r2SCAN meta-GGA run on Ca2YZn6 in P6/mmm finished: elastic tensor component C11 = 101 GPa, elastic tensor component C12 = 49.4 GPa, elastic tensor component C13 = 44.0 GPa, elastic tensor component C33 = 49.8 GPa, elastic tensor component C44 = 33.3 GPa
r²SCAN+rVV10 run on Ga2GeTe4 in I-4, #82 (remark: elastically unstable) finished: elastic tensor component C11 = 41.7 GPa, elastic tensor component C12 = 18.4 GPa, elastic tensor component C13 = 25.8 GPa, elastic tensor component C33 = 28.2 GPa, elastic tensor component C44 = 0.0 GPa, elastic tensor component C66 = -15.8 GPa
r2SCAN meta-GGA run on alpha-CrHgO4 finished: elastic tensor component C11 = 55.8 GPa, elastic tensor component C12 = 32.3 GPa, elastic tensor component C13 = 17.8 GPa, elastic tensor component C22 = 45.7 GPa, elastic tensor component C23 = 10.5 GPa, elastic tensor component C33 = 44.6 GPa
r2SCAN meta-GGA run on TaZr5N6 in C2/m, #12 finished: elastic tensor component C11 = 466 GPa, elastic tensor component C12 = 162 GPa, elastic tensor component C13 = 202 GPa, elastic tensor component C22 = 470 GPa, elastic tensor component C23 = 198 GPa, elastic tensor component C33 = 430 GPa
r2SCAN meta-GGA run on Al2Fe7Sc3 in R-3m, #166 finished: elastic tensor component C11 = 220 GPa, elastic tensor component C12 = 72.3 GPa, elastic tensor component C13 = 50.1 GPa, elastic tensor component C33 = 227 GPa, elastic tensor component C44 = 64.7 GPa, elastic tensor component C14 = 6.3 GPa
r²SCAN+rVV10 run on CdAg2GeTe2Se2 in C2, #5 finished: elastic tensor component C46 = -0.9 GPa
r2SCAN meta-GGA run on NbV2C in Cmcm finished: elastic tensor component C44 = 167 GPa, elastic tensor component C55 = 171 GPa, elastic tensor component C66 = 151 GPa
r2SCAN meta-GGA run on Zn4Pt3Pd2 in P-3m1, #164 finished: elastic tensor component C11 = 283 GPa, elastic tensor component C12 = 157 GPa, elastic tensor component C13 = 123 GPa, elastic tensor component C33 = 279 GPa, elastic tensor component C44 = 50.0 GPa, elastic tensor component C14 = 34.7 GPa
r2SCAN meta-GGA run on Ba3NiC3N3 in P63/m, #176 finished: elastic tensor component C11 = 92.3 GPa, elastic tensor component C12 = 46.3 GPa, elastic tensor component C13 = 17.8 GPa, elastic tensor component C33 = 106 GPa, elastic tensor component C44 = 12.8 GPa
r2SCAN meta-GGA run on SrMg3Si2 in C2/m finished: elastic tensor component C44 = 42.2 GPa, elastic tensor component C55 = 36.0 GPa, elastic tensor component C66 = 33.6 GPa, elastic tensor component C15 = 2.7 GPa, elastic tensor component C25 = -5.3 GPa, elastic tensor component C35 = 0.1 GPa
r2SCAN meta-GGA run on Sc6Ni7Zn16 in Fm-3m finished: elastic tensor component C11 = 151 GPa, elastic tensor component C12 = 102 GPa, elastic tensor component C44 = 78.7 GPa
r2SCAN meta-GGA run on NdCuSe2 in P21/c finished: elastic tensor component C44 = 38.1 GPa, elastic tensor component C55 = 30.4 GPa, elastic tensor component C66 = 43.6 GPa, elastic tensor component C15 = 4.2 GPa, elastic tensor component C25 = -1.4 GPa, elastic tensor component C35 = -4.2 GPa